1. monoclinic Au4Ag2CdSn2 [Cm]: r2SCAN+SOC (remark: doubtful: it includes the strain energy of another functional's geometry) energy of mixing from Au4Ag2Cd3 and Au4Ag2Sn3 in the C2/m structure 6.436 meV/atom